First-principles data

formula  space group  case  theory  remark  result
Au  Fm-3m  interstitial B (B_{i}), under 1 bar each of B2H6 and H2, if no compound forms  PBEsol on rescaled r²SCAN geometries  the same calculation in r2SCAN missed its lab check on heats of solution; beyond the dilute limit, so only a formal value  log10 of the solubility in B atoms per host atom (800 °C) -1.3
V  Im-3m  interstitial B (B_{i}), under 1 bar each of B2H6 and H2, if no compound forms  DFT-r2SCAN  this method missed its lab check on heats of solution; run without spin, though r2SCAN would give the crystal moments; beyond the dilute limit, so only a formal value  log10 of the solubility in B atoms per host atom (100 °C) 6.1; log10 of the solubility in B atoms per host atom (400 °C) 5.9; log10 of the solubility in B atoms per host atom (800 °C) 5.9
MoSi2  I4/mmm  interstitial B, under 1 bar each of B2H6 and H2, if no compound forms  r²SCAN+rVV10 on rescaled r²SCAN geometries  not checked against measurements  log10 of the solubility in B atoms per host atom (100 °C) -21.1; log10 of the solubility in B atoms per host atom (400 °C) -9.5; log10 of the solubility in B atoms per host atom (800 °C) -4.0